According to PBE0-D3(BJ), the gas-phase reaction AsCl2(OMe) → AsCl2 + OMe (remark: not checked against measurements) has a bond dissociation energy at 298 K (as an enthalpy) of 291.5 kJ mol⁻¹ and a reaction entropy change at 298 K, 1 bar of 171 J/(mol K).
According to PBEsol + Landauer transport, interstitial C at the (211) twin boundary in θ-CuAl2 (2.71 solute atoms per nm²) (remark: the same calculation in r2SCAN missed its lab check on pure metals' clean boundaries; may include another fault beside the boundary; the solute changed the boundary's structure; may not be converged) has a ΔRA relative to the clean boundary of 0.174 fΩ m², an area-specific resistance of 1.04 fΩ m², an average electron reflection coefficient of 50.7 % and a Landauer G/A of 0.4867 ×10¹⁵ S/m².
At the r²SCAN+rVV10 level, the etch step (*O)3SiBr + H2O(g) → (*O)2SiBr(OH) + *OH (H2O breaking the Si-O back bond) on hydroxylated (101) face of α-cristobalite (SiO₂) bearing 4.9 Q³ silanols per nm² (1.63 nm² supercell) (remark: not checked against measurements) shows a ΔE_ads prior to reaction (< 0 when bound) of -0.65 eV, an energy of the product state with respect to the non-interacting reactants of 0.93 eV and a reaction energy E_rxn of product formation at the best site located, referenced to infinitely separated reactants of -0.19 eV.
At the B2GP-PLYP-D3(BJ)//ωB97X-D3(BJ) level, the electron-induced loss of a singly charged fluorine cation from gas-phase SiF₂Cl leaving neutral SiFCl and 2 free electrons (remark: not checked against measurements) shows a thermodynamic threshold (T = 0 K) of 21.97 eV.
According to HSE06 (relaxed in HSE06), H interstitial in amorphous In-Ga-Zn-O (In:Ga:Zn = 4:1:1) (EF at CBM, ½H₂ as reference state, 174-atom structure no. 5) (remark: a learned potential made the glass; not checked against measurements; includes a lasting rearrangement of the glass) has a formation energy at the energetically preferred site for a hydroxyl beside a pair of trapped electrons, net charge -1 of 0.31 eV.
At the LAK on r²SCAN geometries level, an In atom (bonded to 5 O and 2 H; to 5 O without the defect; 2.26 Å from the defect) at an O vacancy holding two H (charge 0; as two H on metals; the missing O was bonded to 3 In and 1 Ga; nearest metals Ga at 1.9 Å, In at 2.3 Å, In at 2.3 Å, In at 2.4 Å and In at 3.5 Å) in a-InGaZnO (In:Ga:Zn = 5:1:3) (remark: such values missed their lab check, which had only other elements; a learned potential made the glass) shows an indium-115 quadrupolar coupling C_Q of -288 MHz.
At the r²SCAN on HSE06 geometries level, the point defect V_B in h-BN (at the measured lattice, charge -1, spin 1, about D3h symmetry, nucleus: B with 3 N at 1.44 to 1.45 Å, 3.77 Å from the atom with the most spin, mean of 6 alike) shows a boron-11 quadrupole coupling constant (QCC) of 3.72 MHz and a Voronoi atomic spin population ρ of 0.004 electrons.
According to r²SCAN+rVV10, the reaction SiHCl3(g) → SiHCl2* + Cl* (dissociative adsorption; SiHCl2 goes to the As atom and Cl to the Si atom) at the two atoms of one dimer (bare Si and bare As) on Si(001)-(2×1) with all other surface sites capped by H (surface cell area 2.36 nm²) (remark: not checked against measurements) has an adsorption energy of the reactant before it reacts (negative values mean binding) of -0.33 eV and an overall reaction energy, from the separated reactants to the product of -0.37 eV.
At the HSE06 on r²SCAN geometries level, an O atom (bonded to 1 In, 1 Ga and 2 Zn; 3.36 Å from the defect) (the higher in coupling of 2 such) at an O vacancy (charge 0; the missing O was bonded to 2 In and 1 Zn; nearest metals Zn at 1.7 Å, In at 1.9 Å, In at 2.4 Å, Zn at 2.9 Å and Zn at 3.1 Å) in a-InGaZnO₄ (cooling rate 270 K/ps) (remark: such values missed their lab check; a learned potential made the glass) shows a C_Q(¹⁷O) of 5.22 MHz.
At the HSE06//r²SCAN+rVV10 level, the reaction HF(g) → HF(surface, split or whole) on initially bare GaN(10-10), after adsorbing 4.1 HF per nm² (0.99 nm² cell) (remark: not checked against measurements) shows an average reaction energy from zero to this coverage of -2.73 eV and an average ΔE of reaction over the coverage range from 3.0 per nm² to the present coverage of -2.85 eV.
According to ωB97M-V//ωB97X-D3(BJ), the gas-phase silylation reaction ZrF₄ + Si₂H₆ → Zr(SiH₃)F₃ + SiH₃F has an Eckart κ(T) for the highest transition state at T = 100 °C of 1, an Eckart κ(T) for the highest transition state at T = 200 °C of 1, an Eckart κ(T) for the highest transition state at T = 300 °C of 1 and an Eckart κ(T) for the highest transition state at T = 400 °C of 1.
According to dielectric-dependent range-separated hybrid r²SCAN, freestanding monolayer 2H-MoSe₂ with O₂ at the Se site (remark: a charge is only barely stable; such values missed their lab check) has a (+/0) defect level above the top of the valence band of 0.06 eV, a (+/0) defect level below the bottom of the conduction band of 2.37 eV and an ε(+1/0) − E_vac of -5.92 eV.
According to LAK on r²SCAN geometries, an O atom (bonded to 3 In and 1 Zn; 3.89 Å from the defect) at an O vacancy holding one H (charge +1; as H on metal; the missing O was bonded to 3 In and 1 Zn; nearest metals In at 2.1 Å, In at 2.3 Å, Zn at 2.4 Å, In at 2.7 Å and Zn at 3.1 Å) in a-InGaZnO (In:Ga:Zn = 4:2:3) (remark: such values missed their lab check; a learned potential made the glass) has a C_Q(¹⁷O) of -1.13 MHz.
At the HSE06 on r²SCAN geometries level, the undissociated screw dislocation in ZnSe in F-43m (Burgers vector 1/2⟨110⟩, line along ⟨110⟩, core structure: shuffle set, in the middle of a six-membered ring, dipole array with cores 20 Å apart) (remark: not checked against measurements) shows a dislocation line energy (core + elastic) of 0.539 eV/Å.
According to transition-state theory on r²SCAN+rVV10, the reaction HfCl4 → HfCl3* + Cl* at a full inhibitor layer of N,N-dimethylaniline (bound by PhNMe2 → C8H10N* + ½ H2; 1.9 per nm²) on clean Ru(0001) surface (lateral cell area 1.57 nm², under 10 Pa of gas) (remark: not checked against measurements; from a constrained structure, not a true saddle; the inhibitors move aside, over an unknown barrier; the product can fall back, so it assumes a further step that takes 1 s; the top may be a constrained point on the way into the layer; with estimated vibrations) has a log₁₀ of the net reaction rate per surface site (s⁻¹) at 150 °C, side reactions ignored of -13.1, a log₁₀ of the net reaction rate per surface site (s⁻¹) at 250 °C, side reactions ignored of -13.1 and a log₁₀ of the net reaction rate per surface site (s⁻¹) at 350 °C, side reactions ignored of -13.1.
According to harmonic transition-state theory on RPBE//rev-vdW-DF2, the conversion of BHN(C(CH₃)(NCH(CH₃)₂))(CH(CH₃)₂) adsorbed on Cu(111) into surface-bound BN(C(CH₃)(NCH(CH₃)₂))(CH(CH₃)₂) and one hydrogen adatom has a log10 of the forward rate constant in s⁻¹ at 200 °C of 11.2, a log10 of the forward rate constant in s⁻¹ at 300 °C of 11.6, a log10 of the forward rate constant in s⁻¹ at 400 °C of 11.9 and a log10(k_rev/s⁻¹) at 300 °C, per site at unit coverages of 10.0.